Within HSE06, MnGa3 (space group Fmmm) is found to have an incompressibility of 60 GPa.